Simulation summary

| crystal | case | method | remark | desorption energy of the gaseous product [eV] |
|---|---|---|---|---|
| hydroxylated α-cristobalite SiO₂(101) with 4.9 single silanols per nm² | reaction O-H* + Mn(EtCp)2 → O-Mn(EtCp)* + EtCpH (first ligand exchange), 1.63 nm² supercell | RPBE//r²SCAN+rVV10 | not checked against measurements | -0.31 |
| H-covered Si(001)-2×1, with its top layer of Ge | reaction H* + H* → H2(g) (recombinative desorption; both atoms leave one Ge atom) with both atoms from the first of two neighbouring top atoms that aren't dimerised (GeH-H and GeH-H), 2.36 nm² cell | ωB97M-V//r²SCAN+rVV10 with a CCSD(T) cluster correction | not checked against measurements; includes a rearrangement after desorption | -0.20 |
| Si(100)-(2×1) surface with every surface dimer terminated by one Cl per atom | etch step (*Ge)SiCl3 + *Ge-Cl → *Ge-*Ge + SiCl4(g) (SiCl4 leaving, with a neighbour's Cl; once the site has reacted with 2 Cl2; Ge in place of three of the site's Si neighbours), 1.18 nm² supercell | RPBE//r²SCAN+rVV10 | r2SCAN+rVV10 missed its lab check on desorption; a better way to the gas may need less; includes the strain of a crowded layer; other bonds change too | -0.59 |